{"formula": "monoclinic SnCuPd2", "sg": "P21/m, no. 11", "xc": "DFT (PBE)", "remark": "doubtful: it includes the strain energy of another functional's geometry", "ΔEf [eV per atom]": -0.35}
{"formula": "monoclinic LiVI2F", "sg": "P2/m, no. 10", "xc": "DFT (PBEsol)", "ΔEf [eV per atom]": -1.30}
{"formula": "CrPSe4", "case": "sheet, +2.4% biaxial strain in its plane", "xc": "DFT (PBEsol)", "EA [eV]": 5.19}
{"formula": "orthorhombic Ni4PtCoFe2", "sg": "Pmm2, no. 25", "case": "+4.5% uniaxial strain along [010]", "xc": "EAM (force field)", "volume [Å3/atom]": 11.5}
{"formula": "tetragonal Al7Cu2Ru5", "sg": "P4/mmm, no. 123", "case": "+2.4% biaxial strain in the (001) plane", "xc": "DFT (PBEsol)", "volume [Å3/atom]": 13.5}
{"formula": "WMoS4", "sg": "Pmma", "case": "at 1 GPa", "xc": "optB88-vdW", "effective mass of electrons [m_0]": 0.59}
{"formula": "orthorhombic Ru2Cl3Br3", "sg": "Amm2, no. 38", "case": "+3% uniaxial strain along [100]", "xc": "DFT-LDA", "electronic density of states near the Fermi level (within about 0.2 eV) [states/eV per atom]": 0.793}
{"formula": "rhombohedral InHg", "sg": "R-3m, no. 166", "case": "-2.25% biaxial strain in the (0001) plane", "xc": "PBE+D4", "electronic density of states near the Fermi level (within about 0.2 eV) [states/eV per atom]": 0.445, "average electron speed at the Fermi level [10⁵ m/s]": 12.20}